Rb2HOCl (P21/m), (010) surface, 4.4 Å film / HSE12s / electron affinity: 1.18 eV
CaO3 (010) (Aea2, #41), 9.1 Å thick / HSE / electron affinity: 1.20 eV
KZnP (11-20) (P63/mmc, #194), 6.1 Å thick / LDA / electron affinity: 3.21 eV
Cs2NaScH6 (110) (Fm-3m, #225), 9.4 Å thick / N12-SX / electron affinity: 1.53 eV
Mg2CdZn2Te5 (100) (I-4m2, #119), 8.9 Å thick / AM05 / electron affinity: 3.28 eV
Pb2ZnO2Cl2 (C2/m, #12), nanosheet, 1L / HSE / electron affinity: 2.12 eV
Pb3CdS2Se2 (10-10) (R-3m, #166), 3.6 Å thick / r²SCAN / electron affinity: 4.15 eV
Janus SnSSe, nanosheet, 5-layer stack / LDA (remark: doubtful) / electron affinity: 6.37 eV